B2GP-PLYP-D3(BJ)//ωB97X-D3(BJ) gives the gas-phase dissociative electron attachment e⁻ + NbH3 → NbH2⁻ + H (remark: not checked against measurements; a structure keeps a stray imaginary mode) a 0 K thermochemical threshold energy of 1.80 eV. ωB97M-V//ωB97X-D3(BJ) predicts that the gas-phase dissociative electron attachment e⁻ + InMe(OSiH3) → In(OSiH3)⁻ + CH3 (remark: not checked against measurements) has a 0 K thermochemical threshold energy of 0.24 eV. PBE0-D3(BJ)//ωB97X-D3(BJ) gives the gas-phase dissociative electron attachment e⁻ + NiPr → CH3CHN⁻ + CH3 (parent molecule: isopropylnitrene) (remark: not checked against measurements) a 0 K thermochemical threshold energy of 0.44 eV. B2GP-PLYP-D3(BJ)//ωB97X-D3(BJ) gives the gas-phase DI channel e⁻ + O<sub>3</sub> → 2e⁻ + O<sub>2</sub>⁺ + O (parent molecule: ozone) (remark: this method's mean absolute error is over its lab check's limit) a 0 K thermochemical threshold energy of 12.34 eV. B2GP-PLYP-D3(BJ)//ωB97X-D3(BJ) predicts that the gas-phase dissociative ionization e⁻ + SiMe(SiH3) → SiMe⁺ + SiH3 + 2 e⁻ (remark: not checked against measurements) has a 0 K thermochemical threshold energy of 9.48 eV. PBE0-D3(BJ)//ωB97X-D3(BJ) gives electron-impact ion-pair formation from gas-phase SnF<sub>2</sub>(NH<sub>2</sub>)<sub>2</sub> producing SnF<sub>2</sub>(NH<sub>2</sub>)⁻ and NH<sub>2</sub>⁺ (remark: not checked against measurements) a 0 K thermochemical threshold energy of 10.94 eV. PBE0-D3(BJ)//ωB97X-D3(BJ) predicts that the gas-phase ion-pair formation e⁻ + (CF3)2CHOH → CF3CHOH⁺ + CF3⁻ + e⁻ (parent molecule: hexafluoroisopropanol) (remark: not checked against measurements) has a 0 K thermochemical threshold energy of 10.36 eV. r²SCAN-D4//ωB97X-D3(BJ) predicts that the gas-phase dissociative electron attachment e⁻ + YCl2(OiPr) → YCl(OiPr)⁻ + Cl (remark: not checked against measurements) has a 0 K thermochemical threshold energy of 4.40 eV. r²SCAN-D4//ωB97X-D3(BJ) gives the gas-phase dissociative ionization e⁻ + Cu(vtms) → Cu + SiMe3(vinyl)⁺ + 2 e⁻ (vtms: vinyltrimethylsilane) (remark: not checked against measurements) a 0 K thermochemical threshold energy of 9.47 eV. ωB97M-V//ωB97X-D3(BJ) predicts that the gas-phase ion-pair formation e⁻ + CF3CF=CHF → CF3CCHF⁺ (rearranged) + F⁻ + e⁻ (parent molecule: (Z)-1,2,3,3,3-pentafluoropropene) (remark: not checked against measurements) has a 0 K thermochemical threshold energy of 9.59 eV. r²SCAN-D4//ωB97X-D3(BJ) predicts that dissociative electron ionisation of an isolated Pd(CO)<sub>4</sub> molecule into Pd(CO)<sub>3</sub>⁺, neutral CO and 2 outgoing electrons (remark: not checked against measurements) has a 0 K thermochemical threshold energy of 9.19 eV. r²SCAN-D4//ωB97X-D3(BJ) gives the gas-phase dissociative ionization e⁻ + Ru(allyl)Br → Ru(allyl) + Br⁺ + 2 e⁻ (remark: not checked against measurements) a 0 K thermochemical threshold energy of 15.66 eV. PBE0-D3(BJ)//ωB97X-D3(BJ) gives dissociative ionization of gaseous TiCl<sub>2</sub>(OH)<sub>2</sub> into TiCl(OH)<sub>2</sub> + Cl⁺ + 2 e⁻ by electron impact (remark: not checked against measurements) a 0 K thermochemical threshold energy of 16.99 eV. r²SCAN-D4//ωB97X-D3(BJ) gives dissociative electron attachment to gas-phase HfHF yielding F⁻ and HfH (remark: not checked against measurements) a 0 K thermochemical threshold energy of 3.62 eV. ωB97M-V//ωB97X-D3(BJ) predicts that electron-impact ion-pair formation from gas-phase AlClBr<sub>2</sub> giving AlBr<sub>2</sub>⁺ and Cl⁻ (remark: not checked against measurements) has a 0 K thermochemical threshold energy of 8.84 eV. CCSD(T)//ωB97X-D3(BJ) gives the gas-phase dissociative electron attachment e⁻ + SeH(OiPr) → Se(OiPr)⁻ + H (remark: not checked against measurements) a 0 K thermochemical threshold energy of 1.09 eV. B2GP-PLYP-D3(BJ)//ωB97X-D3(BJ) gives the gas-phase dissociative electron attachment e⁻ + Mo(EtCp)H2 → MoH2⁻ + EtCp (remark: not checked against measurements) a 0 K thermochemical threshold energy of 2.74 eV. ωB97M-V//ωB97X-D3(BJ) gives SH⁻ formation from MgCl(SH) by gas-phase DEA with loss of neutral MgCl (remark: not checked against measurements) a 0 K thermochemical threshold energy of 1.33 eV. PBE0-D3(BJ)//ωB97X-D3(BJ) gives dissociative electron attachment to gas-phase Mo(CF<sub>3</sub>)Cl<sub>5</sub> yielding Cl⁻ and Mo(CF<sub>3</sub>)Cl<sub>4</sub> (remark: not checked against measurements) a 0 K thermochemical threshold energy of -2.07 eV. ωB97M-V//ωB97X-D3(BJ) gives the gas-phase dissociative electron attachment e⁻ + TiCp(NH2)2 → Ti(NH2)2 + Cp⁻ (remark: not checked against measurements) a 0 K thermochemical threshold energy of 2.43 eV. ωB97M-V//ωB97X-D3(BJ) predicts that electron-impact ion-pair formation from gas-phase S(O)H giving SH⁺ and O⁻ (remark: not checked against measurements) has a 0 K thermochemical threshold energy of 13.15 eV. r²SCAN-D4//ωB97X-D3(BJ) gives the gas-phase dissociative electron attachment e⁻ + GaMe2(NEtMe) → GaMe2⁻ + NEtMe (remark: not checked against measurements) a 0 K thermochemical threshold energy of 2.26 eV. ωB97M-V//ωB97X-D3(BJ) gives the gas-phase dissociative electron attachment e⁻ + BMe2(NEt2) → BMe2⁻ + NEt2 (remark: not checked against measurements) a 0 K thermochemical threshold energy of 5.25 eV. ωB97M-V//ωB97X-D3(BJ) gives the gas-phase dissociative ionization e⁻ + Me2NNH2 → NMe2⁺ + NH2 + 2 e⁻ (parent molecule: 1,1-dimethylhydrazine) (remark: a ground state's spin is unsure; the ion is taken intact, though it has a lower isomer) a 0 K thermochemical threshold energy of 11.41 eV.